First-principles data

| crystal | space group | system | functional | calculated band gap [eV] | lab value |
|---|---|---|---|---|---|
| Ru₃SnC | #221 | - | r²SCAN | 0.00 | - |
| CaSn₂N₂ | #164 | - | DD-RSH-CAM with spin-orbit coupling | 2.16 | - |
| Ba₃O₂(O₂) | #139 | - | HSE06 | 2.72 | - |
| RbIrPbH6 | F-43m | start: HSE06 | GW (G0W0 from HSE06) | 3.77 | - |
| PbMg(CO₃)₂ | #155 | - | HSE06 | 5.48 | - |
| bismuth trifluoride (BiF₃) | #225 | - | HSE06 | 5.91 | - |
| RbCl₂F | #123 | - | HSE06 | 3.91 | - |
| CsIn₃O₅ | #47 | - | r²SCAN | 2.00 | - |
| sodium antimonite (NaSbO₂) | #11 | - | HSE06+D3 | 2.84 | - |
| SrCaCu₄Si₄ | #123 | - | r²SCAN | 0.00 | - |
| BiAsSe3 | R3m | - | r²SCAN+rVV10 | 0.58 | - |
| NaNbOF4 | C2 | - | r²SCAN+rVV10 | 4.79 | - |
| Li₂PdBi | #216 | - | r²SCAN | 0.00 | - |
| TlCaYSe₃ | #44 | - | HSE06 | 1.63 | - |
| HfH2Br2 | P-3m1 | - | HSE06 | 1.80 | - |
| strontium selenogallate (SrGa₂Se₄) | #66 | - | r²SCAN | 2.25 | - |
| SrCa₂Sc₆O₁₂ | #147 | - | HSE06 | 4.53 | - |
| NaScCr2O8 | C2/m | - | r²SCAN | 2.63 | - |
| alpha-PbO2-type calcium chloride | - | - | HSE06 | 7.17 | CaCl2 (Pnnm): band gap = 10.5 eV (single crystal, XPS and quantum yield) |
| Cu₂ZrTeI₄ | #79 | - | PBEsol | 0.23 | - |
| Nb₅B₈F₂ | #71 | - | r²SCAN | 0.00 | - |
| K₂Sc₂Se₃S | #6 | - | HSE06 | 2.32 | - |
| scandium chloride (ScCl₃) | #148 | - | r²SCAN | 4.26 | - |
| SnVS₂ | #187 | - | r²SCAN+rVV10 | 0.00 | - |
| LiAuNb₂O₆ | #146 | - | HSE06 | 2.88 | - |
| PZT 50/50 (Pb₂ZrTiO₆) | #99 | - | HSE06 | 3.47 | - |
| Pt₂AlP | #31 | - | r²SCAN | 0.00 | - |
| Ca₂MnZnSb₂F₂ | #49 | - | HSE06 | 1.36 | - |
| AuAlGeS₄ | #82 | - | HSE06 | 2.54 | - |
| PaReO₆ | #148 | - | HSE06 | 2.84 | - |
| ZrSnTe₄ | #36 | - | HSE06 | 0.62 | - |
| SrZn₂O₃ | #36 | - | HSE06 | 3.31 | - |